Crystal & System & Theory & Remark & Result \\
\hline
Cu$_2$O(100) with a bridging OH density of 5.6 nm⁻², as a model of the native oxide on Cu & reaction O-H* + RuCpEt(CO)2 → O-RuEt(CO)2* + CpH (RuCpEt(CO)2 = dicarbonyl(cyclopentadienyl)(ethyl)ruthenium), 1.43 nm² cell & HSE06-D3(BJ)//r2SCAN+rVV10 & r2SCAN+rVV10 missed its lab check on barriers; a higher saddle may lie on the way & transition-state energy relative to the adsorbed state 1.72 eV; apparent barrier (transition state vs. separated reactants) 0.79 eV \\
methylated amorphous SiO$_2$ as a model for SiOCH, with 2.8 Si–CH$_3$ nm⁻² and 1.4 OH nm⁻² & reaction PH3 → PH2* + H* (with the H going to the surface's O, opening one of the surface's Si-O bonds), 1.45 nm² cell & HSE06-D3(BJ)//r2SCAN+rVV10 & r2SCAN+rVV10 missed its lab check on barriers; a lower path may exist; one patch of a glass that a learned potential made; the slab may have a lower form & transition-state energy relative to the adsorbed state 2.81 eV; apparent barrier (transition state vs. separated reactants) 2.30 eV \\
Si(100)-(2×1):F with one F on each dimer atom & etch step (*Ge)(*Si)SiF2 + HF(g) → (*Si)SiF3 + *GeH (HF breaking the Si-Ge back bond; once the site has reacted with 1 F2; Ge in place of one of the site's Si neighbours), 1.18 nm² cell & RPBE//r2SCAN+rVV10 & r2SCAN+rVV10 missed its lab check on barriers & intrinsic barrier from the adsorbed state 1.33 eV; energy of the transition state relative to the isolated reactants 1.39 eV; activation energy of the reverse reaction 1.99 eV; overall activation barrier (maximum energy increase from any state to a subsequent one) 1.39 eV \\
Ru(0001) (clean surface) & reaction EtOH → C2H5O* + H* (by C-H scission; EtOH = ethanol), 1.01 nm² cell & RPBE//r2SCAN+rVV10 & r2SCAN+rVV10 missed its lab check on barriers & transition-state energy relative to the adsorbed state 0.86 eV; apparent barrier (transition state vs. separated reactants) 0.88 eV \\
a-Si$_3$N$_4$ surface bearing 4.3 NH$_2$ groups and 4.3 NH groups per nm² & reaction N-H* + APTES → N-Si(OEt)2(C3H8N)* + EtOH (APTES = (3-aminopropyl)triethoxysilane), 1.16 nm² cell & rev-vdW-DF2//r2SCAN+rVV10 & r2SCAN+rVV10 missed its lab check on barriers; a higher saddle may lie on the way; crowded by its periodic images; its edge-sharing tetrahedra may be unusually reactive; one patch of a glass that a learned potential made; the slab has a lower form & transition-state energy relative to the adsorbed state 1.45 eV \\
otherwise H-covered diamond(001)-2×1 & reaction Cl* + H* → HCl(g) (recombinative desorption) at the two atoms of one dimer (C-Cl and C-H), 1.01 nm² cell & HSE06-D3(BJ)//r2SCAN+rVV10 & r2SCAN+rVV10 missed its lab check on barriers; the products lie above the transition state; the saddle covers only part of the step & E$_a$ 2.87 eV; E$_a$,overall incl. desorption (largest energy increase from any state to a later one) 3.33 eV \\
Si(001)-(2×1):H surface, apart from the reacting sites & reaction SiCl4(g) → SiCl3* + Cl* (dissociative adsorption; SiCl3 goes to the Ge atom and Cl to the Si atom) at neighbouring atoms of two dimers in one row (bare Si and bare Ge), 2.36 nm² cell & RPBE//r2SCAN+rVV10 & r2SCAN+rVV10 missed its lab check on barriers & forward reaction barrier from the adsorbed state 0.44 eV; apparent activation energy (TS relative to the separated reactants) 0.65 eV; activation energy of the reverse reaction 2.25 eV; effective energy barrier (largest climb from any state to any later state on the path) 0.65 eV \\
amorphous Al2O3 with 7.2 OH per nm² & reaction C6H6N* + H2 → aniline + H* at a full inhibitor layer of aniline (bound by aniline + OH* → C6H6N* + H2O; 4.5 per nm²), 1.11 nm² cell & ωB97M-V//r2SCAN+rVV10 & r2SCAN+rVV10 missed its lab check on layers' densities and losses; one patch of a glass that a learned potential made; the slab has a lower form & transition-state energy relative to the adsorbed state 1.89 eV; apparent barrier (transition state vs. separated reactants) 1.80 eV; reaction energy from the separated reactants to the adsorbed products 0.99 eV; reaction energy from the separated reactants to the separated products 1.68 eV; E$_{des}$ of the gaseous product 0.69 eV \\
non-crystalline MgAl$_2$O$_4$ & reaction Mg-O + H2O → Mg-OH + H-O of one molecule with one Mg-O bond, at one 2.27 Å bond picked for a low transition state, with the attacked Mg bonded to 5 O, and the leaving O to 2 Al and 2 Mg at angles of 86°, 89° and 127° to the bond & rev-vdW-DF2 on r2SCAN+rVV10 geometries & barely checked against measurements; a learned potential made the glass; other bonds change too; probably about 0.2 eV too low, to judge by coupled cluster on molecules; the search is unsure in glasses with a metal; next to no barrier is left with zero-point energy & energy barrier relative to the most stable pre-reaction complex at the bond -0.01 eV \\
TiN(100) clean surface & reaction RuO4 → RuO3* + O* (dissociative adsorption), 1.16 nm² cell & r2SCAN+rVV10 & this method missed its lab check on barriers; a higher saddle may lie on the way; other bonds change too; the saddle covers only a later part of the step & reaction barrier referenced to the starting point of the path 1.77 eV; apparent activation energy (TS relative to the separated reactants) -6.98 eV; activation energy of the reverse reaction 0.82 eV \\
hydroxylated monoclinic ZrO$_2$ ($\bar{1}$11) surface with a bridging OH density of 4.5 nm⁻² & reaction O-H* + MoO2Br2 → O-MoO2Br* + HBr, 1.33 nm² cell & HSE06-D3(BJ)//r2SCAN+rVV10 & r2SCAN+rVV10 missed its lab check on barriers; includes a rearrangement of the surface; the adsorbed molecule has a nearly broken bond & transition-state energy relative to the adsorbed state 0.66 eV \\
clean Si(001)-2×1, with one Sn atom just under the site & reaction BH3(g) → BH2* + H* (dissociative adsorption) at the two atoms of one dimer (bare Si and bare Si), 2.36 nm² cell & HSE06-D3(BJ)//r2SCAN+rVV10 & r2SCAN+rVV10 missed its lab check on barriers & forward reaction barrier from the adsorbed state 0.08 eV; apparent activation energy (TS relative to the separated reactants) -2.03 eV; activation energy of the reverse reaction 0.02 eV \\
phosphorus-doped oxide (PSG) with 1 P per 8 Si (Si$_{32}$P$_4$O$_{74}$ cell) & reaction Si-O + HF → Si-F + H-O of one molecule with one Si-O bond, at the bond with the lowest transition state found & rev-vdW-DF2 on r2SCAN+rVV10 geometries & barely checked against measurements; the glass is a bond-switching model; probably about 0.2 eV too low, to judge by coupled cluster on molecules; the molecule may have easier ways to react & energy barrier relative to the most stable pre-reaction complex at the bond 0.86 eV \\
clean anatase TiO$_2$(101) & ligand transfer O* + SOCl2 → O-SOCl* + Cl*, which hands Cl to a top Ti atom (originally bonded to 5 O), 1.55 nm² cell & r2SCAN+rVV10 & not checked against measurements & intrinsic barrier from the adsorbed state 0.44 eV; energy of the transition state relative to the isolated reactants -0.38 eV; activation energy of the reverse reaction 0.96 eV; overall activation barrier (maximum energy increase from any state to a subsequent one) 0.44 eV \\
hydroxylated monoclinic HfO2(-111), with 2.3 terminal OH and 2.3 bridging OH per nm² & reaction O-H* + SiMe3Cl → O-SiMe3* + HCl (first ligand exchange), 1.31 nm² cell & HSE06-D3(BJ)//r2SCAN+rVV10 & r2SCAN+rVV10 missed its lab check on barriers; a lower path may exist; the saddle may be that of another motion & transition-state energy relative to an intermediate 1.08 eV; apparent activation energy (TS relative to the separated reactants) -0.12 eV; reverse activation barrier with an intermediate as starting state 1.65 eV; E$_a$,overall incl. desorption (largest energy increase from any state to a later one) 1.27 eV \\
H-covered Ge(110) with one adatom bound to each topmost Ge & etch step (*Ge)(*GeH)2GeH + HBr(g) → (*Ge)(*GeH)2GeBr + H2(g) (HBr replacing H), 1.36 nm² cell & rev-vdW-DF2//r2SCAN+rVV10 & r2SCAN+rVV10 missed its lab check on barriers & ΔE‡ relative to the adsorbed reactants 0.98 eV; E(TS) − E(separated reactants) 0.81 eV; E(TS) − E(adsorbed products) 1.16 eV \\